Calculated properties

According to r2SCAN meta-GGA, cobalt phosphosulfide (space group P2<sub>1</sub>/c, no. 14) has a lattice parameter a of 5.565 Å, a b of 5.395 Å, a c-axis length of 5.533 Å, a density ρ of 5.031 g/cc, a ⟨d<sub>NN</sub>⟩ of 2.185 Å and a conventional unit cell angle β of 104.2 deg. In the lab, CoPS (pyrite-type derivative, tetragonal) shows a density of 5.08 g/cm³ (298 K, X-ray density). According to r2SCAN meta-GGA, intermetallic Zr<sub>6</sub>FeBi<sub>2</sub> (space group P-62m, no. 189) has a formation energy from the elements of -0.32 eV per atom. According to PET-OMat-S (machine-learned potential), intermetallic Ir<sub>4</sub>Ni<sub>5</sub> (space group I4/mmm, no. 139) (remark: without LO-TO splitting) has a highest Γ-point phonon frequency of 256 cm⁻¹. At the r2SCAN+D3(BJ) level, C<sub>8</sub>H<sub>4</sub>N<sub>2</sub>S<sub>2</sub> (space group P2<sub>1</sub>/c, no. 14) (remark: doubtful) shows an average electron effective mass of 6.23 m0. According to HSE06 hybrid DFT, Lu<sub>2</sub>TeS (space group R-3m, no. 166) has an elastic tensor component C<sub>13</sub> of 58.24 GPa, an elastic tensor component C<sub>33</sub> of 139.7 GPa, an elastic tensor component C<sub>44</sub> of 59.79 GPa, a Poisson's ratio ν<sub>H</sub> in the Hill approximation of 0.314, an aggregate compressional wave velocity V<sub>P</sub> of 3.782 km/s and a v<sub>t</sub> (polycrystal) of 1.970 km/s. At the DFT-LDA level, delafossite copper aluminum oxide (space group R-3m, no. 166) (+2% [0001] uniaxial strain, lateral dimensions fixed) shows a computed band gap E<sub>g</sub> of 1.92 eV. According to r2SCAN-L, SnGeSeTe (space group Pmmm, no. 47) (pressurized to 4 GPa) has a computed band gap E<sub>g</sub> of 0.00 eV. According to GFN1-xTB (tight binding), B5NPAs3 (space group Imm2) has a V/N of 11.4 Å^3/atom.